Simulation summary

| Formula | Symmetry | Case | Theory | Remark | Result |
|---|---|---|---|---|---|
| Mg_Si defect in the topmost plane of the Si-terminated (101̄2) surface of NbSi₂ | - | - | BEEF-vdW on rescaled rev-vdW-DF2 geometries | the same calculation in rev-vdW-DF2 missed its lab check on pure metals | substitution energy (Mg taken from solid Mg, Si returned to solid Si) 1.01 eV; segregation energy (from the like site 4.1 Å deep, negative if this site is favored) -0.64 eV |
| a-In–Ga–Zn–O with cation ratio In:Ga:Zn = 2:1:1 | - | O atom (bonded to 1 In and 2 Ga; 2.84 Å from the defect) at an O vacancy holding one H (charge +1; as H on metal; the missing O was bonded to 3 In and 1 Zn; nearest metals In at 1.9 Å, In at 2.2 Å, In at 2.3 Å, Ga at 3.5 Å and Zn at 3.5 Å) | LAK on r2SCAN geometries | such values missed their lab check; a learned potential made the glass; includes a lasting rearrangement of the glass | quadrupole coupling C_Q of ¹⁷O 4.50 MHz |
| gaseous Y(tBu)Cl2 | - | name: (tert-butyl)dichloroyttrium | ωB97M-V without VV10//ωB97X-D3(BJ) | not checked against measurements | mean static electronic polarizability 17.7 Å³ |
| dissociation of adsorbed SiH₂Cl₂ into adsorbed SiHCl₂ and adsorbed H on the Si-terminated (021) surface of C49-TiSi₂ (indexed with a < c < b) | - | - | harmonic transition-state theory on RPBE//rev-vdW-DF2 | no saddle was found on the path | log10 of the backward rate constant in s⁻¹ (300 °C, per site at unit coverages) 6.1; log10 of the reaction probability per collision from the gas (300 °C) -6.8 |
| adsorbed HfCl₄ on bare Mo(110) | - | coverage 0.89 per nm², intact | r2SCAN+rVV10 | - | deformation energy of the surface 0.29 eV; deformation energy of the adsorbate 3.37 eV; interaction energy of the deformed adsorbate and surface -6.89 eV; nonlocal dispersion term of the adsorption energy -0.80 eV; zero-point energy change on adsorption 0.01 eV; highest harmonic wavenumber of the adsorbate 284 cm-1 |
| perovskite phase of KTaO₃ | - | (001) film at 0% biaxial strain, space group Pm-3m, pseudocubic axes a ≤ b | DFT (LDA) | the same calculation in PBEsol on the r2SCAN+rVV10 structure missed its lab check | optical permittivity along a 5.48; optical permittivity along b 5.48; optical permittivity along c 5.48 |
| gallium arsenide GaAs | F4̄3m, cubic | Si_As at the (110) APB, after sliding sideways from the ideal structure, charge -1, relative to its site in the bulk | PBEsol on rescaled r2SCAN geometries (VASP) | not checked against measurements | site energy (1.1 Å from the fault's middle, beside 1 As and 3 Ga) -0.374 eV; site energy (3.0 Å from the fault's middle, beside 4 Ga) 0.039 eV |
| gas-phase EI fragmentation pathway PtBr₂(CO) + e⁻ → PtBr(CO) + Br⁺ + 2e⁻ | - | - | ωB97M-V//ωB97X-D3(BJ) | not checked against measurements; includes a large, rough spin-orbit shift | thermochemical threshold energy at 0 K 13.63 eV |
| splitting of the Si(OH)-Si bond by HF₂⁻ at a (111)-type corner atom of a water-solvated ten-atom silicon cage with dangling bonds saturated by hydrogen | - | 3 further explicit waters, etchant at 1 mol/L, associative path | PBE0-D3(BJ)/SMD//B3LYP-D4 | this method missed its lab check; the change with temperature is unreliable | log10 of the Eyring rate per bond in s⁻¹ (80 °C, 1 mol/L of etchant) -0.2 |
| gas-phase ion-pair formation e⁻ + i-C3F7I → i-C3F7⁺ + I⁻ + e⁻ | - | parent molecule: heptafluoro-2-iodopropane | PBE0-D3(BJ)//ωB97X-D3(BJ) | not checked against measurements | thermochemical threshold energy at 0 K 9.10 eV |
| amorphous In-Ga-Zn oxide (In:Ga:Zn = 3:2:1) | - | O atom (bonded to 2 In and 1 Ga; to 3 In and 1 Zn without the defect; 2.42 Å from the defect) at an O vacancy (charge +2; the missing O was bonded to 2 In and 2 Ga; nearest metals In at 2.2 Å, Ga at 2.2 Å, Ga at 2.3 Å, In at 2.4 Å and In at 3.0 Å) | HSE06 on r2SCAN geometries | such values missed their lab check; a learned potential made the glass; includes a lasting rearrangement of the glass | quadrupole coupling C_Q of ¹⁷O 4.87 MHz |
| one Pt atom on free-standing monolayer h-BN with a single B vacancy | - | where it lands, in a periodic sheet of 71 atoms | HSE06+rVV10 on r2SCAN+rVV10 geometries | - | highest filled level relative to the vacuum (on the atom's side) -5.00 eV; lowest empty level relative to the vacuum (on the atom's side) -3.40 eV |
| first intermediate in the aqueous cleavage of the B-O bond of B(OH)2-OSi(OH)3 (a cluster model of borosilicate glass) by HF2⁻ | - | 3 further explicit waters, etchant at 1 mol/L, associative path; at this point: adduct | B3LYP-D4/C-PCM | - | B-O distance (bond to the leaving group) 1.450 Å; B-F distance (new bond) 1.423 Å; angle between the new bond and the bond to the leaving group 109 degrees |
| fluorinated β-Ga₂O₃(010) with 11.6 F/nm² | - | top Ga atom (originally bonded to 3 F and 2 O) carrying 2 NH3, 1.37 nm² cell | r2SCAN+rVV10 | a state may be metastable; the surface is metastable, as it has a lower form | Bader charge of the Ga atom 2.00 e; total Bader charge of the ligands 0.31 e; outward displacement of the Ga atom 0.30 Å; length of the Ga atom's shortest bond to the surface 1.88 Å; number of the Ga atom's remaining bonds to the surface 4 |
| a Si dangling bond (backed by three N) near the interface of Si3N4 on the polar faces of Al0.25Ga0.75N | - | 1.0 Å into the amorphous Si3N4 from interface 2, the N face, (000-1), of Al0.25Ga0.75N against Si3N4 | HISS | one site in one model; the same calculation in HSE06 missed its lab check | effective correlation energy U (charge 0) 0.45 eV |
| InGaZnO₄ with an amorphous structure | - | O atom (bonded to 1 In, 2 Ga and 2 Zn; 3.98 Å from the defect) at interstitial H (charge +1; as a hydroxyl; nearest metals Ga at 2.3 Å, Zn at 2.6 Å, In at 2.8 Å, In at 2.9 Å and In at 3.0 Å) | HSE06 on r2SCAN geometries | such values missed their lab check; a learned potential made the glass; includes a lasting rearrangement of the glass | quadrupole coupling C_Q of ¹⁷O 2.02 MHz |